Calculated properties

## Ta$_5$Rh (Cmmm)
r2SCAN meta-GGA results
energy width ΔE of the hyperbolic window: 0.00 eV
mean ε2 over 800–2500 nm (interband only, no Drude term): 61

## LaZnIn$_2$ (Cmcm)
r2SCAN meta-GGA results
energy width ΔE of the hyperbolic window: 0.00 eV
mean ε2 over 800–2500 nm (interband only, no Drude term): 41

## GeAsTe$_2$ (Pmmm)
r2SCAN+rVV10 results
energy width ΔE of the hyperbolic window: 0.00 eV
mean ε2 over 800–2500 nm (interband only, no Drude term): 72

## Sr2Cu5Al5 (Pmmm)
r2SCAN meta-GGA results
energy width ΔE of the hyperbolic window: 0.00 eV
mean ε2 over 800–2500 nm (interband only, no Drude term): 26

## Ti$_4$AuC$_2$S (P$\bar{6}$m2)
r2SCAN meta-GGA results
energy width ΔE of the hyperbolic window: 0.00 eV
mean ε2 over 800–2500 nm (interband only, no Drude term): 43

## CaPdPtAl$_5$ (Imm2)
r2SCAN meta-GGA results
energy width ΔE of the hyperbolic window: 0.00 eV
mean ε2 over 800–2500 nm (interband only, no Drude term): 36

## Hf$_3$AuIn$_2$ (P4/mmm)
r2SCAN meta-GGA results
energy width ΔE of the hyperbolic window: 0.00 eV
mean ε2 over 800–2500 nm (interband only, no Drude term): 39

## CuIn$_5$ (P4/mmm)
r2SCAN meta-GGA results
energy width ΔE of the hyperbolic window: 0.00 eV
mean ε2 over 800–2500 nm (interband only, no Drude term): 55